DFT results

alpha-GaN, indium replacing gallium next to boron replacing gallium, charge +1, spin 1/2, about C1 symmetry, nucleus: In with 4 N at 2.09 to 2.16 Å, part of the defect, 3.83 Å from the atom with the most spin / PBEsol on HSE06 geometries / C_Q(¹¹⁵In): 84.5 MHz / spin density integrated over the atom's Voronoi cell: 0.000 electrons
bixbyite In2O3 (space group Ia-3), Ga on In's site next to N on O's site, charge 0, spin 1/2, on the In site with 6 O at a mean 2.19 Å, about C1 symmetry, nucleus: In with 5 O at 2.10 to 2.22 Å and 1 N at 2.49 Å, 2.49 Å from the atom with the most spin / DD-PBE0 on HSE06 geometries / C_Q(¹¹⁵In): -129 MHz / spin density integrated over the atom's Voronoi cell: 0.013 electrons
β-Ga2O3 (space group C2/m), In on Ga's site next to a vacancy of Ga, charge -2, spin 1/2, on the Ga site with 4 O at a mean 1.84 Å and the Ga site with 6 O at a mean 2.00 Å, about Cs symmetry, nucleus: In with 6 O at 2.08 to 2.23 Å, part of the defect, 6.8 Å from the atom with the most spin / HSE06 / C_Q(¹¹⁵In): 133 MHz / asymmetry parameter of the electric-field-gradient (EFG) tensor: 0.59 / spin density integrated over the atom's Voronoi cell: 0.000 electrons